Calculated properties

Formula & Symmetry & Case & Theory & Remark & Result \\
\hline
ScVSb(001) surface & Pnma, orthorhombic & thickness t = 12.6 Å & optB88-vdW & - & calculated band gap 0.00 eV \\
MoZnInF$_6$(11-20) surface & P312, trigonal & thickness t = 5.5 Å & r2SCAN+rVV10 & - & largest local magnetic moment (spin contribution) 1.825 Bohr magnetons \\
GaAl$_4$P$_4$As & I-4, tetragonal & substitutional Sb on the P site, substitution level 1/16 & B3PW91 & - & calculated largest gap near E$_F$ 2.520 eV; calculated electronic gap between occupied and empty levels 2.520 eV \\
K$_2$HfTaO$_6$ & Fm-3m, cubic & substitutional Cs on the K site, substitution level 1/8 & r2SCAN & - & substitution energy E$_{sub}$ 1.24 eV \\
Mg4RhAu & P2/m & - & PBEsol+DMFT & - & calculated band gap 0.00 eV \\
BaSr$_3$Cu$_2$(110) surface & C2/m, monoclinic & thickness t = 4.2 Å & vdW-DF2 & - & calculated band gap 0.00 eV \\
SrO6Br2 & Cc & N substituting for O (site 6 of 6), 1 in 24 & HSE06 & doubtful & calculated largest gap near E$_F$ 2.896 eV \\
WPd2Ag & P4/mmm & (110) surface, 7.9 Å film & HSE12s & - & calculated band gap 0.00 eV \\
Ir$_2$ErSi$_2$ & I4/mmm, tetragonal & Rh incorporated on the Ir sublattice (Rh$_\text{Ir}$), Rh doping level: 25% & PBEsol & - & cell length a 4.032 angstrom; c 9.911 angstrom; average of the 4 shortest interatomic distances from the doping site 2.377 angstrom; change in average atomic volume -0.264 % \\
Ir3PtGa4 & P4/mmm & - & vdW-DF3-opt2 & - & average DOS within approximately ±0.2 eV of the Fermi level 0.246 states/eV per atom \\
Ru$_2$PtNiAl$_4$ & P4/mmm, tetragonal & - & HSE12 & - & calculated band gap 0.00 eV \\
HfFe4Al & F-43m & W substituting for Hf, 1 in 4 & HSE06 & - & average DOS within approximately ±0.4 eV of the Fermi level 0.571 states/eV per atom; spin polarization near the Fermi level -31.29 %; total magnetization of the cell 36.23 Bohr magnetons; largest local magnetic moment (spin contribution) 2.786 Bohr magnetons \\
Ge$_3$Si & Cmcm, orthorhombic & - & GAM & - & calculated largest gap near E$_F$ 0.489 eV; calculated electronic gap between occupied and empty levels 0.489 eV \\
InAl$_2$N$_3$(100) surface & Imm2, orthorhombic & thickness t = 9.6 Å & optB86b-vdW & - & ionization potential (IP) 5.49 eV \\
Al$_8$PAs$_5$Sb$_2$ & Cm, monoclinic & substitutional Zn on the Al site (site 3 of 8), substitution level 1/24 & LDA & doubtful: it includes the strain energy of another functional's geometry & substitution energy E$_{sub}$ 0.99 eV \\
β-Li3PO4 & Pmn21 & Br substituting for O (site 3 of 3), 1 in 16 & GW (G0W0@r2SCAN) & - & calculated electronic gap between occupied and empty levels 3.577 eV \\
Hf2S & P63/mmc & (11-20) surface, 10.0 Å film & PET-OMat-S (machine-learned potential) & - & E$_{surf}$ 1.75 J/m2 \\
HgGa$_2$Se$_3$Te & P1, triclinic & neutral Te monovacancy, 35-atom cell, μ$_i$ = μ$_i$(pure element) & HSE06 & - & ΔE$_f$ 1.81 eV \\
Au$_9$Ag$_2$Sn & P4/mmm, tetragonal & neutral C interstitial defect, 24-atom supercell & vdW-DF3-opt1 & - & average DOS within approximately ±0.4 eV of the Fermi level 0.324 states/eV per atom \\
CaY$_3$Bi$_4$(010) surface & P2/c, monoclinic & thickness t = 8.8 Å & optB88-vdW & doubtful: it includes the strain energy of another functional's geometry & E$_{surf}$ 0.82 J/m2 \\
Sn$_3$GeO$_8$ & Pmmm, orthorhombic & substitutional F on the O site (site 4 of 4), substitution level 1/16 & PBEsol & - & calculated electronic gap between occupied and empty levels 0.000 eV \\
Sc$_3$Pd$_2$In$_3$(10-10) surface & P-62m, hexagonal & thickness t = 6.4 Å & HISS & - & average DOS within approximately ±0.2 eV of the Fermi level 0.576 states/eV per atom \\
La$_4$Ge$_3$ & I-43d, cubic & neutral interstitial La, 28-atom simulation cell, La-rich chemical potentials & r2SCAN+SOC & doubtful: it includes the strain energy of another functional's geometry & ΔE$_f$ 2.14 eV \\
LaIrGe$_2$Si & I4mm, tetragonal & neutral Si-on-Ge antisite, 25-atom cell, μ$_i$ = μ$_i$(pure element) & PBEsol & - & ΔE$_f$ -0.25 eV \\